At the r2SCAN meta-GGA level, cubic Fe$_4$CoMnO$_8$ in F$\bar{4}$3m, cubic (remark: doubtful: it includes the strain energy of another functional's geometry) shows a mixing energy relative to CoFe$_2$O$_4$ and MnFe$_2$O$_4$ in the Fd$\bar{3}$m structure of -106.7 meV per atom.